{"compound": "polar orthorhombic (Pca21) ZrO2 with La on 6.25% of the cation sites and Nb on 6.25% of the cation sites", "system": "(001) film at -2% biaxial strain, one quasi-random Zr28La2Nb2O64 cell, uniform polarization reversal through the tetragonal structure", "method": "r²SCAN+rVV10", "volume per cation site (TS) [Å³]": 33.64, "calculated electronic band gap (at the transition state) [eV]": 3.70}
{"compound": "fluorinated monoclinic ZrO2(-111), with 18.0 F per nm²", "system": "reaction Zr* + F* + H(Me2amd)(g) → Zr(Me2amd)* + HF(g) (Me2amd = N,N'-dimethylacetamidinate) at a top Zr atom (originally bonded to 6 F; already out on the surface, 6.4 Å from its lattice site), in a rebuilt form of the surface, 1.33 nm² cell", "method": "RPBE//r²SCAN+rVV10", "remark": "not checked against measurements; includes a rearrangement of the surface; the surface has many rebuilt forms, and lower ones may exist; the surface is metastable, as it has a lower form", "reaction energy of the ligand's uptake [eV]": 1.15}
{"compound": "CNH adsorbed on Al-terminated D023-ZrAl3(110)", "method": "optB88-vdW//rev-vdW-DF2", "remark": "the same calculation in rev-vdW-DF2 missed its lab check", "formation energy relative to CH4(g), NH3(g) and H2(g) [eV]": 1.88}
{"compound": "Na2Si2O5 in the amorphous state", "system": "one H2 molecule, at one cell's bottleneck, in a ring of 2 Na, 4 Si and 6 O atoms, centred 2.25 Å from the nearest atom of the undisturbed glass, closest contact H to O 2.10 Å, at the transition state", "method": "r²SCAN+rVV10", "remark": "a learned potential made the glass; one of the path's saddles is unconfirmed, so the barrier may be too low", "net Bader charge on the molecule [e]": -0.02, "molecular bond length [angstrom]": 0.744, "largest shift in position of a host atom [angstrom]": 0.30, "host strain energy [eV]": 0.11}
{"compound": "reaction SiH(OSiH3)2-SiH3 + NH2O⁻ (Si-Si cleavage, aqueous, Si native oxide cluster model)", "system": "with 3 extra explicit water molecules and 1 M etchant, via an associative route", "method": "ωB97M-V/SMD//B3LYP-D4", "remark": "this method missed its lab check", "gas-phase electronic component of the free-energy barrier at 25 °C [kJ mol⁻¹]": 64.7, "continuum solvation term of the activation Gibbs energy ΔG‡ at 25 °C [kJ mol⁻¹]": -8.3, "zero-point component ΔE_ZPE of the Gibbs activation energy at 25 °C [kJ mol⁻¹]": -20.5, "thermal enthalpy component of the free energy barrier at 25 °C [kJ mol⁻¹]": 1.0, "activation entropy term −TΔS‡ at 25 °C [kJ mol⁻¹]": -3.7}
{"compound": "fluorinated rutile SnO2(110) surface with F coverage of 9.3 nm⁻²", "system": "reaction Sn* + 4 F* + 3 C2H6(g) → Sn vacancy + SnF(C2H5)3(g) + 3 HF(g) at a top Sn atom (originally bonded to 5 O and 1 F), 1.29 nm^2 surface supercell", "method": "r²SCAN+rVV10", "remark": "this method missed its lab check on which materials etch; sensitive to the slab's thickness", "net reaction energy per atom removed [eV]": 8.19}
{"compound": "WOF4* on Si-terminated tetragonal WSi2(112) with I* preadsorbed at 5.6 nm⁻²", "system": "cell cross-section 1.24 nm^2", "method": "r²SCAN+rVV10//rev-vdW-DF2", "remark": "the same calculation in rev-vdW-DF2 missed its lab check on clean surfaces; the surface itself rearranges; the layer has a lower arrangement that the search missed; may include a further rebuilding of the surface; it binds differently on the clean surface", "ΔΔE_ads vs. clean surface (positive = weaker binding) [eV]": 0.08}
{"compound": "the reaction Ni(EtCp)2* → Ni(cyclo[C(CHCH3)CHCHCHCH])(EtCp)* + H* on Al/Ni-terminated NiAl(110) precovered with 2.4 (EtCp) per nm²", "system": "1.64 nm² cell", "method": "r²SCAN+rVV10//rev-vdW-DF2", "remark": "the same calculation in rev-vdW-DF2 missed its lab check on clean surfaces' barriers; the barrier may be too high, as the path starts above the reactants' lowest state; the layer rearranges into a higher form than its reference, and a lower one may exist; the search may have missed a lower arrangement of the layer", "E_a from the adsorbed reactant [eV]": 1.58, "transition-state energy referenced to the vapor-phase reactant [eV]": 0.62, "transition-state energy relative to that on the clean surface, both referenced to the gas phase [eV]": 0.53}